Compound & Symmetry & Case & Theory & Remark & Result \\
\hline
monoclinic hafnium(IV) oxide & P2_1/c & Mo_{i}, charge +3, spin 1/2, about C1 symmetry, nucleus: Hf with 7 O at 2.04 to 2.25 Å, 3.87 Å from the atom with the most spin & r2SCAN on HSE06 geometries & - & spin density integrated over the atom's Voronoi cell 0.003 electrons \\
BCl adsorbed on Ir(111) & - & - & optB88-vdW//rev-vdW-DF2 & the same calculation in rev-vdW-DF2 missed its lab check & ΔE_form with BH3, HCl and H2 gases as the energy reference -2.94 eV \\